Calculated properties

Calculations on Ir₃V₂O₁₀ (space group P4₂/mnm) with DFT (r2SCAN) yield a volume of 10 Å³/atom.

Calculations on CaAg₃ (space group Cmcm) with DFT (r2SCAN) yield a volume of 22 Å³/atom.

Calculations on MnSnO₄ (space group P2₁/c) with r2SCAN+U yield a volume of 11 Å³/atom.

Calculations on MnFe6Ni (space group P-6m2) with DFT (r2SCAN) yield a volume of 12 Å³/atom.